Relaxed structures from a DFT study of these cases:
- N on O's site with added H near the interface of amorphous Al2O3 on β-Ga2O3(-201)
- N on O's site near the interface of amorphous Al2O3 on β-Ga2O3(-201)

They can include metastable forms and reference structures, such as a clean host or a free molecule. Learned potentials proposed many of the starting structures, and made any amorphous part.

A periodic cell (Al48Ga60HNO161, charge +4, net moment 2 μB), relaxed in HSE06:
271
Lattice="10.5862 0 0 0.3246 10.5813 0 0 0 25.3893" pbc="T T T"
Al 0.484 9.943 0.008
Ga 5.988 8.683 0.104
Ga 3.698 6.654 0.179
Ga 9.906 2.263 0.333
Ga 7.86 0.137 0.42
Ga 1.717 4.237 0.409
O 3.398 4.854 0.817
O 5.463 6.941 0.772
O 1.02 2.676 1.079
O 6.249 3.995 1.143
O 0.421 5.514 1.063
O 7.615 9.079 1.051
O 4.791 9.938 1.115
O 9.62 0.467 1.184
O 3.917 1.903 1.232
O 8.412 6.111 1.16
O 6.678 1.402 1.294
O 2.64 7.67 1.278
O 10.507 8.489 1.318
O 1.88 10.42 1.306
O 8.884 3.349 1.476
Ga 6.482 5.87 1.962
Ga 4.362 3.753 2.058
Ga 3.239 9.26 2.12
Ga 2.119 1.592 2.194
Ga 1.067 7.163 2.201
Ga 8.724 8.015 2.157
Ga 5.107 0.776 2.385
Ga 7.297 2.887 2.454
Ga 9.409 4.942 2.459
Ga 10.88 10.091 2.605
O 4.98 5.293 3.109
O 7.162 7.326 3.134
O 2.809 3.191 3.169
O 9.923 6.709 3.248
O 3.366 0.378 3.296
O 5.545 2.507 3.347
O 7.704 4.605 3.374
O 2.094 6.036 3.445
O 4.295 8.182 3.426
O 1.529 8.818 3.386
O 0.682 1.058 3.472
O 9.288 9.445 3.469
O 10.56 3.961 3.585
O 6.455 10.254 3.572
O 8.331 1.788 3.668
Ga 3.817 6.476 3.907
Ga 6.015 8.498 3.915
Ga 10.061 2.271 4.019
Ga 1.706 4.351 4.036
Ga 7.819 0.103 4.112
Ga 3.261 0.495 5.121
Ga 9.803 6.86 5.094
Ga 5.416 2.637 5.177
Ga 7.612 4.74 5.193
Ga 1.452 8.918 5.2
O 4.941 0.963 5.797
O 9.3 5.207 5.754
O 0.873 7.279 5.767
O 3.11 9.433 5.793
O 9.999 2.382 5.914
O 7.085 3.073 5.851
O 1.548 4.478 5.932
O 3.704 6.581 5.864
O 8.641 8.022 5.947
O 5.884 8.616 5.856
O 10.854 10.13 5.94
O 7.657 0.303 6.026
O 2.18 1.684 6.01
O 4.283 3.818 5.971
O 6.463 5.903 5.987
Ga 6.251 10.25 6.742
Ga 8.344 2.058 6.795
Ga 0.601 1.098 6.886
Ga 4.888 5.366 6.931
Ga 1.948 6.214 6.924
Ga 4.112 8.283 6.924
Ga 9.304 9.534 6.904
Ga 2.73 3.26 6.967
Ga 10.385 4.161 6.957
Ga 7.114 7.406 6.952
O 9.367 0.734 7.863
O 7.482 9.235 7.947
O 0.964 2.886 7.991
O 8.818 3.532 7.979
O 3.152 5.002 8.003
O 0.42 5.646 8.032
O 5.31 7.127 7.987
O 2.574 7.746 7.97
O 4.782 9.936 7.998
O 1.536 0.057 8.229
O 3.821 2.205 8.249
O 8.141 6.392 8.247
O 10.293 8.528 8.231
O 5.94 4.336 8.27
Ga 3.216 0.543 8.731
O 6.853 1.734 8.797
Ga 7.667 4.714 8.812
Ga 9.839 6.833 8.794
Ga 1.43 8.921 8.756
Ga 5.205 2.94 9.117
H 5.509 10.201 9.484
Ga 9.376 0.655 9.67
N 7.631 1.726 9.767
Ga 0.746 3.078 9.837
Ga 7.426 9.188 9.803
Ga 2.928 5.162 9.858
Ga 5.136 7.201 9.854
O 6.005 10.284 10.334
O 0.241 1.383 10.4
O 2.472 3.462 10.408
O 4.646 5.521 10.44
O 6.864 7.568 10.392
O 9.043 9.738 10.403
O 3.111 0.631 10.614
O 3.975 8.386 10.637
O 1.239 9.098 10.61
O 10.181 4.253 10.676
O 7.463 4.754 10.702
O 1.804 6.357 10.659
O 9.66 6.99 10.667
O 5.297 2.752 10.93
Ga 1.324 0.269 11.597
Ga 0.273 5.805 11.68
Ga 7.855 6.683 11.743
Ga 2.43 7.869 11.675
Ga 10.097 8.702 11.687
Ga 4.541 9.955 11.679
Ga 3.442 2.426 11.768
Ga 5.631 4.579 11.834
Ga 8.675 3.904 11.899
O 7.487 0.438 12.617
O 1.873 1.812 12.601
Ga 6.214 1.765 12.562
O 10.669 10.289 12.59
O 9.633 2.55 12.722
O 4.062 3.972 12.75
O 6.287 6.118 12.709
O 8.497 8.222 12.656
O 2.801 9.604 12.652
O 9.093 5.531 12.808
O 0.662 7.558 12.806
O 5.679 8.913 12.784
O 4.541 1.082 12.855
O 6.989 3.41 12.928
O 1.244 4.693 12.861
O 3.426 6.851 12.969
Ga 9.172 0.875 13.303
Ga 0.737 3.014 13.359
Ga 7.332 9.376 13.42
Ga 2.894 5.179 13.519
Ga 5.107 7.314 13.495
Al 2.664 9.738 14.424
Al 9.132 5.634 14.643
Al 0.505 7.711 14.646
O 6.27 1.697 14.72
O 4.327 9.991 14.889
Al 4.612 1.056 14.96
Al 7.002 3.356 14.959
O 8.69 3.989 15.02
O 1.204 0.295 15.123
O 8.978 0.968 15.111
O 10.76 6.053 15.135
O 0.69 2.926 15.169
O 2.076 8.286 15.215
O 7.187 9.552 15.238
O 5.665 4.514 15.299
O 2.841 5.072 15.309
O 7.94 6.745 15.333
O 5.279 7.374 15.333
O 9.888 8.815 15.411
O 3.467 2.31 15.458
Al 6.375 6.091 15.948
Al 7.257 0.714 16.042
Al 1.768 1.745 16.021
Al 10.444 10.423 16.14
Al 9.689 2.898 16.173
Al 4.003 3.927 16.173
Al 5.419 9.046 16.174
Al 8.373 8.321 16.445
Al 1.367 5.254 16.508
O 7.65 2.542 16.644
O 5.33 0.382 16.729
Al 2.243 8.408 17.049
O 10.539 1.466 17.09
O 10.512 4.233 17.184
O 3.873 9.118 17.296
O 8.564 10.381 17.262
O 6.878 5.333 17.434
O 1.424 6.864 17.367
O 6.669 8.245 17.358
O 0.925 9.573 17.443
O 2.64 4.269 17.484
O 2.442 1.092 17.572
O 5.05 3.542 17.707
O 9.236 7.239 17.709
Al 3.942 0.219 17.91
Al 6.897 3.462 18.066
Al 0.893 0.529 18.337
Al 8.207 5.943 18.393
Al 0.264 7.423 18.725
Al 3.789 4.158 18.784
Al 7.783 0.485 18.92
Al 10.216 4.098 18.92
O 8.456 4.205 18.879
O 6.66 1.897 19.058
Al 6.599 8.263 19.16
O 4.396 0.453 19.61
O 10.623 5.753 19.558
O 2.089 7.931 19.594
O 4.16 5.598 19.688
O 7.472 6.797 19.74
O 4.902 8.35 19.726
O 0.47 2.85 19.821
O 7.539 9.607 19.765
O 9.186 0.679 19.879
O 10.288 8.594 19.936
O 1.167 0.178 19.968
O 3.481 2.929 20.001
Al 5.236 2.078 20.233
Al 3.58 7.204 20.158
Al 1.933 3.053 20.813
Al 1.238 9.111 20.842
Al 4.419 9.74 20.787
O 5.823 3.724 20.905
Al 9.071 9.571 20.925
Al 10.539 1.26 20.951
Al 5.03 5.306 21.334
Al 0.309 5.812 21.312
Al 7.981 6.485 21.422
O 1.651 4.65 21.642
O 2.922 9.425 21.749
O 9.232 5.218 21.84
O 4.081 6.861 21.828
O 5.436 1.467 21.921
O 8.661 8.011 21.942
O 10.603 10.225 21.938
O 1.554 1.82 21.953
O 0.916 7.309 21.987
O 6.399 6.237 22.084
O 5.535 9.327 22.084
O 9.495 2.195 22.243
O 8.155 10.534 22.331
Al 6.167 0.065 22.744
Al 5.612 3.122 22.72
O 4.288 4.376 22.72
Al 5.482 7.648 22.824
Al 8.893 3.72 22.901
Al 2.655 4.757 23.134
Al 9.263 0.641 23.229
O 7.191 3.682 23.458
Al 3.116 9.405 23.542
Al 1.743 1.718 23.673
Al 0.997 7.364 23.719
Al 8.638 8.286 23.686
O 6.928 7.968 23.986
O 3.059 0.528 24.091
O 2.064 3.41 24.127
O 2.21 6.119 24.203
O 9.885 7.037 24.24
O 4.278 8.158 24.193
O 1.54 8.945 24.254
O 0.244 1.028 24.363
O 5.277 2.405 24.376
O 9.737 4.122 24.428
O 9.419 9.727 24.419
O 6.203 10.496 24.501
O 8.266 1.676 24.697
Al 4.496 0.97 25.117
Al 6.823 2.87 25.098
Al 9.606 5.651 25.284

A periodic cell (Al48Ga60HNO161, charge +6), relaxed in HSE06:
271
Lattice="10.5862 0 0 0.3246 10.5813 0 0 0 25.3893" pbc="T T T"
Ga 5.988 8.642 0.112
Ga 3.712 6.61 0.172
Ga 9.918 2.231 0.299
Ga 7.852 0.102 0.381
Ga 1.738 4.19 0.409
O 3.41 4.814 0.83
O 5.467 6.9 0.783
O 7.631 9.039 1.035
O 1.028 2.631 1.067
O 6.27 3.96 1.128
O 0.436 5.462 1.068
O 8.428 6.059 1.142
O 4.805 9.891 1.107
O 9.622 0.429 1.155
O 3.929 1.862 1.218
O 6.692 1.364 1.28
O 2.651 7.619 1.276
O 10.505 8.444 1.306
O 1.882 10.38 1.285
O 8.901 3.302 1.464
Ga 6.5 5.818 1.935
Ga 4.378 3.698 2.04
Ga 8.733 7.972 2.137
Ga 3.242 9.219 2.088
Ga 2.123 1.539 2.168
Ga 1.066 7.118 2.174
Ga 5.114 0.732 2.359
Ga 7.303 2.845 2.427
Ga 9.418 4.901 2.441
Ga 10.875 10.046 2.576
O 5.001 5.234 3.099
O 7.177 7.275 3.113
O 2.817 3.132 3.162
O 9.927 6.662 3.246
O 3.359 0.319 3.266
O 5.548 2.46 3.32
O 7.721 4.557 3.357
O 4.288 8.144 3.425
O 1.526 8.768 3.357
O 0.678 1.009 3.455
O 2.085 6.001 3.45
O 9.288 9.4 3.459
O 10.558 3.931 3.585
O 6.447 10.211 3.558
O 8.321 1.754 3.654
Ga 3.824 6.423 3.833
Ga 6.021 8.447 3.862
Ga 10.054 2.234 3.954
Ga 1.713 4.302 3.994
Ga 7.813 0.066 4.06
Ga 3.241 0.414 5.079
Ga 5.398 2.59 5.141
Ga 9.801 6.795 5.082
Ga 7.619 4.683 5.165
Ga 1.433 8.855 5.155
O 4.904 0.921 5.759
O 7.063 3.03 5.832
O 9.294 5.153 5.784
O 3.701 6.508 5.83
O 0.856 7.242 5.795
O 5.878 8.572 5.814
O 3.07 9.37 5.808
O 9.971 2.349 5.872
O 4.245 3.773 5.906
O 1.542 4.428 5.92
O 6.481 5.88 5.926
O 10.821 10.065 5.871
O 7.631 0.28 6
O 2.134 1.587 5.97
O 8.655 7.958 5.96
Ga 8.338 2.01 6.744
Ga 6.212 10.212 6.679
Ga 0.535 1.042 6.768
Ga 4.921 5.31 6.826
Ga 1.962 6.116 6.828
Ga 4.151 8.209 6.837
Ga 9.269 9.514 6.835
Ga 2.688 3.166 6.882
Ga 7.116 7.353 6.94
Ga 10.35 4.108 6.981
O 9.364 0.649 7.842
O 5.339 7.111 7.944
O 7.473 9.203 7.891
O 4.721 9.905 7.946
O 0.905 2.839 7.961
O 8.743 3.424 8.012
O 3.227 4.861 8.048
O 2.671 7.548 7.969
O 0.442 5.619 8.053
O 3.729 2.171 8.164
O 5.914 4.285 8.172
O 8.139 6.327 8.249
O 1.736 10.512 8.244
O 10.316 8.56 8.298
Ga 3.151 0.523 8.683
Ga 7.598 4.649 8.809
Ga 9.82 6.803 8.8
Ga 1.569 8.673 8.761
Ga 4.618 3.443 9.109
H 5.474 10.17 9.349
Ga 10.19 0 9.363
Ga 7.408 9.191 9.728
O 7.442 1.572 9.801
Ga 0.682 3.083 9.814
Ga 2.761 5.316 9.832
Ga 5.08 7.238 9.802
O 5.979 10.291 10.197
O 2.435 3.555 10.34
O 8.956 10.009 10.346
O 0.217 1.39 10.381
O 4.543 5.559 10.366
O 6.819 7.598 10.353
O 3.02 0.625 10.539
O 1.04 9.265 10.485
N 8.151 1.262 10.574
O 1.694 6.549 10.616
O 3.883 8.425 10.588
O 10.153 4.311 10.669
O 7.425 4.737 10.704
O 9.595 7.084 10.667
O 5.167 2.934 10.757
Ga 1.327 0.384 11.635
Ga 4.548 10.022 11.591
Ga 3.47 2.486 11.713
Ga 0.211 5.869 11.693
Ga 7.797 6.737 11.729
Ga 5.597 4.578 11.784
Ga 2.433 7.913 11.783
Ga 10.046 8.76 11.75
Ga 8.644 3.96 11.942
O 4.521 1.095 12.588
O 1.887 1.915 12.575
O 8.423 8.309 12.616
O 2.755 9.647 12.633
O 10.646 10.347 12.577
O 7.431 0.487 12.69
O 9.633 2.622 12.742
O 6.238 6.143 12.657
O 4.062 3.994 12.771
O 1.25 4.769 12.814
O 9.059 5.607 12.809
O 0.654 7.634 12.797
O 5.627 8.942 12.759
Ga 6.132 1.777 12.901
O 6.946 3.422 12.974
O 3.425 6.863 12.976
Ga 9.16 0.94 13.287
Ga 0.746 3.093 13.364
Ga 2.894 5.191 13.538
Ga 5.103 7.339 13.517
Ga 7.253 9.41 13.469
Al 2.675 9.84 14.427
Al 9.105 5.725 14.663
Al 0.511 7.77 14.669
O 6.142 1.772 14.843
O 4.323 10.13 14.928
O 8.659 4.081 15.048
O 1.178 0.375 15.096
O 8.935 0.986 15.078
Al 6.968 3.462 15.062
O 10.749 6.111 15.115
O 0.682 3.019 15.162
O 2.074 8.38 15.209
O 5.634 4.623 15.345
O 2.817 5.133 15.321
O 7.915 6.841 15.339
O 5.26 7.456 15.35
O 7.116 9.656 15.273
Al 4.564 1.122 15.434
O 9.868 8.866 15.379
O 3.404 2.403 15.58
Al 7.336 0.757 16.037
Al 6.367 6.2 16.022
Al 1.678 1.798 16.109
Al 10.466 10.474 16.089
Al 9.701 3.013 16.177
Al 3.987 4.026 16.223
Al 5.374 9.101 16.255
Al 1.379 5.32 16.53
Al 8.389 8.393 16.493
O 7.651 2.579 16.649
O 5.231 0.396 16.931
O 10.507 1.549 17.006
Al 2.181 8.495 17.06
O 10.539 4.301 17.2
O 8.573 10.371 17.243
O 1.389 6.937 17.348
O 3.814 9.138 17.337
O 6.665 8.271 17.387
O 0.842 9.637 17.445
O 2.686 4.396 17.531
O 6.912 5.362 17.451
O 2.313 1.109 17.643
O 5.088 3.549 17.727
O 9.238 7.278 17.723
Al 3.765 0.212 18.071
Al 6.927 3.474 18.123
Al 8.237 5.967 18.418
Al 0.601 0.588 18.459
Al 0.267 7.431 18.737
Al 3.841 4.182 18.814
Al 7.926 0.516 18.917
Al 10.254 4.115 18.94
O 8.489 4.224 18.893
O 6.752 1.887 19.099
Al 6.654 8.314 19.199
O 9.538 0.87 19.468
O 10.632 5.776 19.569
O 2.118 7.92 19.602
O 4.397 0.47 19.695
O 4.233 5.623 19.694
O 4.948 8.391 19.746
O 0.562 2.895 19.813
O 7.514 6.829 19.771
O 7.698 9.635 19.781
O 1.285 0.145 19.981
O 3.543 2.945 20.016
O 10.313 8.594 19.959
Al 5.288 2.069 20.247
Al 3.629 7.22 20.156
Al 1.999 3.066 20.82
Al 1.297 9.113 20.826
Al 4.432 9.746 20.848
Al 0.043 1.266 20.943
O 5.873 3.725 20.903
Al 9.083 9.39 21.035
Al 5.058 5.302 21.339
Al 0.345 5.801 21.321
Al 7.997 6.416 21.442
O 1.694 4.653 21.652
O 9.268 5.178 21.839
O 4.113 6.864 21.831
O 2.942 9.4 21.791
O 5.488 1.467 21.936
O 10.578 10.237 21.864
O 1.587 1.825 21.952
O 0.926 7.299 22.001
O 8.681 7.925 22.014
O 6.421 6.209 22.107
O 5.577 9.312 22.107
O 9.502 2.161 22.18
O 8.18 10.512 22.282
Al 6.204 0.058 22.748
Al 5.648 3.121 22.718
O 4.318 4.365 22.717
Al 5.504 7.627 22.837
Al 8.925 3.681 22.879
Al 2.689 4.738 23.143
Al 9.272 0.623 23.196
O 7.229 3.671 23.454
Al 3.134 9.376 23.573
Al 1.773 1.696 23.672
Al 1.022 7.333 23.729
Al 8.652 8.202 23.764
O 6.936 7.923 24.013
O 3.085 0.506 24.094
O 2.097 3.384 24.128
O 2.243 6.096 24.213
O 4.302 8.137 24.212
O 0.257 0.998 24.327
O 9.918 6.978 24.265
O 1.55 8.919 24.26
O 5.302 2.4 24.371
O 9.775 4.052 24.419
O 9.431 9.689 24.386
O 6.251 10.485 24.506
O 8.281 1.641 24.661
Al 4.529 0.961 25.095
Al 6.854 2.852 25.079
Al 9.63 5.579 25.28
Al 0.485 9.922 25.373

A periodic cell (Al48Ga60HNO161, charge +6), relaxed in HSE06:
271
Lattice="10.5862 0 0 0.3246 10.5813 0 0 0 25.3893" pbc="T T T"
Ga 5.978 8.665 0.114
Ga 3.701 6.63 0.183
Ga 9.913 2.245 0.311
Ga 7.853 0.12 0.393
Ga 1.732 4.204 0.428
O 3.407 4.831 0.826
O 5.462 6.92 0.774
O 7.633 9.051 1.026
O 1.026 2.639 1.071
O 6.26 3.975 1.14
O 0.43 5.475 1.072
O 4.803 9.915 1.112
O 9.622 0.445 1.157
O 3.931 1.881 1.228
O 8.421 6.078 1.15
O 6.692 1.385 1.282
O 2.644 7.645 1.28
O 10.507 8.464 1.31
O 1.883 10.398 1.293
O 8.891 3.323 1.459
Ga 6.493 5.843 1.942
Ga 4.377 3.723 2.051
Ga 8.731 7.991 2.147
Ga 3.243 9.238 2.106
Ga 2.126 1.559 2.184
Ga 1.067 7.138 2.191
Ga 5.118 0.752 2.373
Ga 7.308 2.861 2.444
Ga 9.419 4.912 2.452
Ga 10.881 10.063 2.585
O 4.997 5.261 3.102
O 7.172 7.298 3.117
O 2.818 3.157 3.159
O 9.93 6.677 3.244
O 3.371 0.341 3.281
O 5.559 2.473 3.34
O 7.724 4.571 3.368
O 2.09 6.013 3.447
O 4.294 8.162 3.428
O 1.528 8.79 3.376
O 0.689 1.02 3.467
O 9.295 9.419 3.465
O 10.562 3.933 3.589
O 6.458 10.227 3.568
O 8.336 1.764 3.666
Ga 3.822 6.446 3.861
Ga 6.022 8.467 3.888
Ga 10.069 2.237 3.997
Ga 1.714 4.318 4.011
Ga 7.823 0.078 4.092
Ga 3.273 0.441 5.099
Ga 9.818 6.816 5.082
Ga 5.433 2.595 5.167
Ga 7.64 4.694 5.178
Ga 1.45 8.887 5.18
O 4.938 0.929 5.793
O 9.319 5.168 5.775
O 3.709 6.535 5.843
O 0.877 7.255 5.782
O 5.884 8.579 5.843
O 3.101 9.395 5.81
O 10.011 2.336 5.907
O 7.097 3.038 5.851
O 4.287 3.787 5.931
O 1.564 4.438 5.922
O 6.492 5.875 5.949
O 8.659 7.98 5.938
O 10.858 10.098 5.942
O 7.659 0.278 6.024
O 2.192 1.634 5.985
Ga 6.243 10.214 6.72
Ga 0.621 1.059 6.849
Ga 8.363 2.019 6.772
Ga 2.746 3.2 6.913
Ga 4.927 5.327 6.855
Ga 1.977 6.159 6.861
Ga 7.134 7.364 6.928
Ga 4.136 8.235 6.887
Ga 9.301 9.5 6.876
Ga 10.396 4.111 6.954
O 9.324 0.682 7.891
O 7.489 9.19 7.916
O 0.955 2.835 7.968
O 8.81 3.449 8.004
O 3.195 4.923 8.007
O 5.319 7.078 7.955
O 2.632 7.65 7.992
O 4.792 9.916 8.01
O 0.475 5.591 8.054
O 1.539 0.025 8.238
O 5.953 4.264 8.213
O 8.164 6.332 8.222
O 10.329 8.505 8.223
O 3.807 2.226 8.257
Ga 3.241 0.548 8.737
Ga 1.493 8.852 8.715
Ga 7.657 4.652 8.79
Ga 9.86 6.792 8.756
Ga 4.771 3.4 9.246
H 5.519 10.159 9.502
Ga 9.702 0.359 9.604
Ga 0.735 3.051 9.8
Ga 2.765 5.243 9.793
Ga 5.095 7.144 9.805
Ga 7.428 9.097 9.755
O 7.203 1.749 9.951
O 4.575 5.407 10.335
O 6.829 7.49 10.315
O 6.042 10.209 10.341
O 0.357 1.344 10.396
O 2.47 3.496 10.37
O 9.062 9.618 10.352
O 3.154 0.598 10.624
O 9.644 6.949 10.633
O 1.248 9.105 10.573
N 8.028 1.339 10.671
O 10.181 4.215 10.67
O 7.458 4.743 10.693
O 1.736 6.42 10.657
O 4.024 8.321 10.725
O 5.177 2.852 10.961
Ga 1.407 0.247 11.584
Ga 7.82 6.621 11.631
Ga 0.235 5.795 11.67
Ga 2.405 7.893 11.696
Ga 10.09 8.648 11.674
Ga 4.654 9.908 11.741
Ga 3.397 2.422 11.767
O 7.623 1.007 11.922
Ga 8.669 3.913 11.896
Ga 5.535 4.61 11.897
O 10.651 10.281 12.505
O 1.861 1.81 12.611
Ga 6.061 1.917 12.61
O 8.46 8.195 12.556
O 6.193 6.165 12.651
O 2.817 9.588 12.667
O 4.51 1.038 12.826
O 9.634 2.597 12.772
O 4.002 3.959 12.822
O 1.217 4.71 12.844
O 9.077 5.535 12.768
O 0.633 7.578 12.825
O 5.791 8.87 12.936
O 6.951 3.497 12.97
O 3.338 6.832 12.982
Ga 9.23 0.885 13.234
Ga 0.748 3.033 13.361
Ga 4.98 7.332 13.501
Ga 2.831 5.173 13.565
Ga 7.396 8.513 13.944
Al 2.638 9.767 14.435
O 6.25 1.68 14.625
Al 9.101 5.679 14.577
Al 0.461 7.746 14.686
O 4.284 10.009 14.924
O 8.842 0.846 14.973
Al 6.982 3.38 14.967
O 7.77 6.823 14.99
O 1.153 0.356 15.054
Al 4.585 1.058 15.052
O 8.664 4.063 15.061
O 10.696 6.094 15.144
O 0.709 3.025 15.166
O 5.615 4.52 15.281
O 2.817 5.125 15.347
O 2.016 8.352 15.255
O 5.235 7.42 15.361
O 9.805 8.844 15.415
O 7.136 9.556 15.379
O 3.44 2.337 15.49
Al 6.321 6.099 15.87
Al 7.229 0.747 16.011
Al 10.469 10.48 16.029
Al 1.708 1.779 16.052
Al 9.746 3.067 16.187
Al 3.978 3.955 16.203
Al 5.351 9.096 16.27
O 7.574 2.546 16.59
Al 1.386 5.317 16.558
O 5.252 0.464 16.745
Al 8.377 8.639 16.752
O 10.453 1.541 16.943
Al 2.168 8.508 17.111
O 10.541 4.316 17.228
O 6.944 5.404 17.321
O 3.807 9.192 17.346
O 8.531 10.433 17.275
O 1.375 6.934 17.376
O 0.815 9.663 17.427
O 2.666 4.34 17.52
O 6.646 8.351 17.47
O 2.288 1.147 17.61
O 5.081 3.599 17.725
O 9.198 7.329 17.729
Al 3.805 0.312 17.96
Al 6.908 3.473 18.057
Al 0.572 0.621 18.432
Al 8.177 6.011 18.389
Al 3.821 4.213 18.811
O 8.442 4.259 18.846
Al 0.26 7.442 18.766
Al 7.899 0.571 18.951
Al 10.209 4.149 18.961
O 6.73 1.929 19.088
Al 6.605 8.348 19.261
O 9.521 0.931 19.449
O 4.405 0.509 19.619
O 10.594 5.803 19.587
O 2.086 7.962 19.582
O 4.187 5.657 19.697
O 0.533 2.939 19.827
O 7.469 6.841 19.769
O 4.9 8.418 19.763
O 7.685 9.668 19.796
O 1.255 0.191 19.962
O 3.522 2.973 20.012
O 10.286 8.631 19.952
Al 5.266 2.112 20.241
Al 3.587 7.254 20.179
Al 1.979 3.098 20.826
Al 1.271 9.168 20.818
Al 4.402 9.812 20.815
Al 10.608 1.305 20.938
O 5.846 3.756 20.909
Al 9.063 9.409 21.054
Al 5.022 5.327 21.347
Al 0.314 5.818 21.343
Al 7.966 6.429 21.445
O 1.672 4.68 21.662
O 9.235 5.189 21.838
O 4.074 6.884 21.844
O 2.919 9.441 21.77
O 5.459 1.486 21.921
O 10.558 10.267 21.852
O 1.57 1.851 21.951
O 0.904 7.323 22
O 8.661 7.937 22.014
O 6.386 6.242 22.102
O 5.547 9.348 22.082
O 9.479 2.183 22.179
O 8.16 10.535 22.287
Al 6.179 0.081 22.748
Al 5.624 3.14 22.727
O 4.292 4.381 22.721
Al 5.474 7.664 22.835
Al 8.901 3.697 22.893
Al 9.255 0.648 23.207
Al 2.667 4.764 23.157
O 7.206 3.687 23.461
Al 3.119 9.406 23.563
Al 1.758 1.722 23.675
Al 1.008 7.358 23.732
Al 8.636 8.219 23.771
O 6.916 7.955 24
O 3.07 0.532 24.091
O 2.076 3.409 24.134
O 2.231 6.127 24.217
O 4.286 8.173 24.205
O 1.537 8.947 24.25
O 0.244 1.019 24.326
O 9.903 6.995 24.266
O 5.288 2.41 24.373
O 9.761 4.075 24.417
O 9.426 9.706 24.382
O 6.23 10.502 24.503
O 8.272 1.656 24.661
Al 4.513 0.973 25.107
Al 6.837 2.862 25.094
Al 9.622 5.596 25.289
Al 0.481 9.938 25.381
